At the r²SCAN level, the Σ3 (22-1)/(001)[1-10] asymmetric tilt grain boundary in fcc Cu (T = 0 K, tension along the boundary normal with fixed in-plane cell, bicrystal of 42 sites, 2.5 Å wide at its narrowest, 13 Å boundary separation) (remark: not checked against measurements; too small to tell from the scatter between runs) shows a change in the ideal tensile strength from the weaker perfect grain's (that being pulled the same way in its smallest cell) of -7.1 %.